Computed values

[r²SCAN] monoclinic Ca2N2S (space group C2/c): minimum first-shell distance around Ca = 2.350 angstrom, d_max from Ca to its first coordination shell = 2.896 angstrom
[HSE] monoclinic SnZrCa2N4 (space group P2/m): minimum first-shell distance around Ca = 2.449 angstrom, d_max from Ca to its first coordination shell = 2.500 angstrom